Computed values

Measurements on SrPuO4 (rhombohedral, R-3m) find a density of 7.72 g/cm³. SrPuO4 (C2/m) was studied in DFT (r2SCAN), where its crystallographic density Dx equals 8.04 g/cc and its cohesive energy equals 5.68 eV/atom.